Computed values

Formula & Space group & Functional & Result \\
\hline
Sr$_{2}$NH & R3m & WC & calculated lowest direct band-gap energy E$_{dir}$ 1.881 eV \\
intermetallic ZrNiCuAl & F$\bar{4}$3m & GGA-PBEsol & compression modulus 154 GPa \\